Within r2SCAN on r2SCAN+rVV10 geometries, a free-standing (-111) slab of monoclinic (P21/c) Hf0.5Zr0.5O2 with 6 cation layers (Hf and Zr in alternate planes, bare, 1 Be on Hf sites and 1 O vacancy per 44 Å² cell, dopants in the outermost cation layer) (remark: not checked against measurements) is found to have an incorporation energy per Be dopant from wurtzite BeO, with monoclinic HfO2 as by-product of 1.038 eV per Be and a Δ(E_vac,near − E_vac,far) on doping (faces near to and far from the dopants) of 0.27 eV.